Computed values

orthorhombic Mn$_6$B$_2$Si (space group Immm), under biaxial strain of -2.4% in the (100) plane by MACE-MPA-0 (machine-learned potential) → volume 9.5 Å3/atom
tetragonal TiCo$_4$Al$_3$ (space group I4/mmm), pressure: 3 GPa by GGA-PBEsol → magnetic moment per atom 0.11 μB/atom
rhombohedral FeAu (space group R$\bar{3}$m), spin polarisation off by WC → electronic density of states near the Fermi level (within about 0.4 eV) 2.056 states/eV per atom
tetragonal ordered GaP$_{0.75}$As$_{0.25}$ (space group I$\bar{4}$2m) by HSE → onset of the high-absorption region (α ≥ 10/μm) 3.244 eV, R(589 nm) 27.70 %, n(589 nm) 3.222, absorption index k at 589 nm 0.001, n(193 nm) 2.043, absorption index k at 193 nm 2.849
orthorhombic SrCa$_2$Ga$_4$ (space group Immm) by LDA (remark: doubtful: it includes the strain energy of another functional's geometry) → E$_f$ -0.49 eV/atom
TaMoC2 (space group P-6m2) by GGA-PBEsol → volume 10.7 Å3/atom
orthorhombic RuCo$_4$Si$_5$ (space group Cmmm) by LDA (VWN) → electronic density of states near the Fermi level (within about 0.2 eV) 0.731 states/eV per atom, degree of spin polarisation around E$_F$ -17.03 %, largest single-site spin moment (m$_{max}$) 0.335 μB
SrCaAu2Al2 (space group P-3m1) by PET-OMat-S (machine-learned potential) → frequency of the lowest Γ-point optical mode (negative values denote imaginary frequencies) 51.65 1/cm
CCl4 (space group Cmc21) by rev-vdW-DF2 → volume 25.6 Å3/atom
orthorhombic calcium peroxide (space group Pna2$_1$) by HSE (remark: doubtful) → reciprocal of the direction-averaged inverse hole effective mass 3.168 mₑ
tetragonal LaCoGa$_6$ (space group P4/mmm) by GGA-PBEsol → electronic density of states near the Fermi level (within about 0.2 eV) 0.403 states/eV per atom, polycrystalline shear modulus in the Voigt-Reuss-Hill approximation 48.04 GPa, Hill-averaged Young's modulus 123.1 GPa, C$_{11}$ 163.4 GPa, C$_{12}$ 51.45 GPa, C$_{13}$ 64.84 GPa
NiGe (space group P213), +2% uniaxial strain along [111], other dimensions held by GGA-PBEsol → ΔE vs. the undeformed cell 3.175 meV atom⁻¹, uniaxial tensile stress (negative in compression) 3.991 GPa
rhombohedral Fe$_5$Co$_2$Ni (space group R3m), under biaxial strain of +2.4% in the (0001) plane by PET-OMat-S (machine-learned potential) → volume 11.8 Å3/atom
CaGeTe2 (space group P4/mmm) by HSE → crystallographic density D$_x$ 5.140 g/cm3, average distance from each atom to its closest neighbor 3.088 Å, cell parameter a 4.367 Å, c 6.234 Å, mean bond length between the Ge site and its 6 nearest neighbours 3.097 Å
hexagonal OsO$_2$F$_4$ (space group P6$_1$), under biaxial strain of +1.5% in the (0001) plane by r2SCAN+rVV10+SOC → volume 13.2 Å3/atom
tetragonal BaVNiP$_2$ (space group I$\bar{4}$m2), under biaxial strain of +1% in the (001) plane by GGA-PBEsol → cell parameter a 3.900 Å, c 12.39 Å, crystallographic density D$_x$ 5.444 g/cm3, average distance from each atom to its closest neighbor 2.507 Å, distance from barium to the closest atom in its first coordination shell 3.336 Å, longest Ba bond length in the first coordination shell 3.900 Å